DFT results

compound, symmetry, case, theory, remark, result
CuSr2O3(001) slab, No. 71, 12.7 Å film, DFT (PBE), -, mean nearest-neighbour (NN) spacing 2.158 Å; film thickness t from the outermost nuclear positions 10.28 Å; min. internuclear distance 1.955 Å
Nb3Ta3C2N4, No. 5, -, DFT (r2SCAN), doubtful: it includes the strain energy of another functional's geometry, enthalpy of mixing ΔH_mix from the C2 end members TaNbN2 and TaNbC2 -51.65 meV per atom
PbBrI, No. 156, -, DFT (LDA), -, E_f -1.1 eV atom⁻¹
SrCaSTe, R3m, "neutral Sr-on-Ca antisite, 28-atom cell, from the pure elements", DFT (PBE), -, defect formation enthalpy ΔH_f -0.1 eV
Zr2HfSe6, No. 148, "atomically thin sheet, 2 layers", DFT (PBE), -, electron affinity 5.2 eV
Al3NiRu2(100) slab, No. 65, 6.2 Å film, DFT (PBEsol), -, workfunction 4.8 eV
CdCl2-type CoCl2, R-3m, "sheet, 4 layers", rVV10, -, VBM depth below vacuum 6.6 eV
GeSi5N8, No. 82, -, PBE0@PBE, -, calculated largest eigenvalue gap in the neighborhood of the Fermi level 5.995 eV; calculated electronic gap between occupied and empty levels 5.995 eV